We ran r²SCAN on HSE06 geometries on v_Al in wurtzite AlN [P6₃mc] (charge 0, spin 3/2, about C3v symmetry, nucleus: N with 4 Al at 1.88 to 1.91 Å, 5.04 Å from the atom with the most spin, mean of 3 alike) and found that its ¹⁴N quadrupole coupling constant e²qQ/h is 0.12 MHz and its net unpaired spin inside the atomic Voronoi polyhedron is 0.029 electrons.
We ran HSE06 on Cr_Si in beta-Si₃N₄ (charge -2, spin 2, about Cs symmetry, nucleus: N with 2 Si at 1.66 Å and 1 Cr at 1.96 Å, 1.96 Å from the atom with the most spin) (remark: the sign means little, as η is near 1) and found that its ¹⁴N quadrupole coupling constant e²qQ/h is -1.42 MHz and its EFG asymmetry (Vxx − Vyy)/Vzz is 0.97.
We ran r²SCAN on HSE06 geometries on Si_Ga-v_Ga in hexagonal GaN (charge +1, spin 3/2, about C1 symmetry, nucleus: N with 3 Ga at 1.92 to 1.94 Å, 3.6 Å from the atom with the most spin, mean of 2 alike) (remark: a state with opposed spins is lower; the ground state is unsure) and found that its ¹⁴N quadrupole coupling constant e²qQ/h is 3.93 MHz and its net unpaired spin inside the atomic Voronoi polyhedron is 0.823 electrons.